First-principles data

When orthorhombic SmPtGa (Pnma) is calculated with r²SCAN, the occupation n_5d per Sm atom is 2.1, the Sm 5d-band center vs. EF (occupied states) is -2.76 eV, the occupation n_5d per Pt atom is 8.9, the Pt 5d-band center vs. EF (occupied states) is -3.61 eV, the occupation n_4s per Ga atom is 1.2 and the Ga 4s-band center vs. EF (occupied states) is -6.70 eV.
When tetragonal TlBaPaS4 (I4mm) is calculated with r2SCAN+rVV10, the occupation n_6s per Tl atom is 1.9, the occupied Tl 6s band centre relative to the VBM is -3.87 eV, the occupation n_6p per Tl atom is 0.8, the occupation n_5p per Ba atom is 6.0, the occupied Ba 5p band centre relative to the VBM is -12.51 eV and the occupation n_6d per Pa atom is 2.9.
We ran r2SCAN+rVV10 on Rb3PbPu3S8 (R-3m) and found that its occupation n_4p per Rb atom is 6.0, its Rb 4p-band center vs. EF (occupied states) is -11.27 eV, its occupation n_6s per Pb atom is 1.9, its Pb 6s-band center vs. EF (occupied states) is -6.49 eV, its occupation n_6p per Pb atom is 1.5 and its occupation n_6d per Pu atom is 2.2.
We ran r2SCAN+rVV10 on triclinic C9H12N8 (P-1) and found that its occupation n_2p per C atom is 2.4, its occupied C 2p band centre relative to the VBM is -5.01 eV, its occupation n_1s per H atom is 0.6, its occupied H 1s band centre relative to the VBM is -5.98 eV, its occupation n_2p per N atom is 3.8 and its occupied N 2p band centre relative to the VBM is -4.06 eV.
We ran r²SCAN on tetragonal CaTi4Ir5 (P4/mmm) and found that its occupation n_3d per Ti atom is 2.8, its Ti 3d-band center vs. EF (occupied states) is -3.24 eV, its occupation n_5d per Ir atom is 8.0 and its Ir 5d-band center vs. EF (occupied states) is -3.57 eV.
We ran r²SCAN on tetragonal ordered Ba0.5Sr0.5RhSn (P4mm) and found that its occupation n_5p per Sn atom is 3.2 and its Sn 5p-band center vs. EF (occupied states) is -2.65 eV.
When Ba5Sn2Te2 (Cmce) is calculated with r2SCAN+rVV10, the occupation n_5s per Te atom is 1.9, the occupied Te 5s band centre relative to the VBM is -11.29 eV, the occupation n_5p per Te atom is 5.4 and the occupied Te 5p band centre relative to the VBM is -3.05 eV.
We ran r2SCAN+rVV10 on triclinic C18H10Cl2CuN4 (P-1) and found that its occupation n_1s per H atom is 0.7, its occupied H 1s band centre relative to the VBM is -6.01 eV, its occupation n_3p per Cl atom is 5.6 and its occupied Cl 3p band centre relative to the VBM is -1.70 eV.